compound	symmetry	case	functional	result
TiZr3S4Se4	P3m1	on the lattice of TiW3S4Se4	r2SCAN+D3(BJ)	avg. NN distance rNN 2.505 Å; average nearest-neighbor distance at the 6-coordinate Zr site 2.555 Å
Ti2W2SSe7	P3m1	-	r2SCAN+D3(BJ)	V/N 21 Å^3/atom
K4Ta3NbO12	Im-3m	ε_biax = +1% in the (111) plane	HSE12	calculated direct gap Eg,dir 3.706 eV
CaZnCdWO6	R3	-	WC	calculated bandgap energy 2.9 eV